Compound  Symmetry  Case  Theory  γ_surf [J m-2]
cubic Ag2O  Pn-3m  (111) surface, 5.4 Å film  DFT-PBEsol  0.62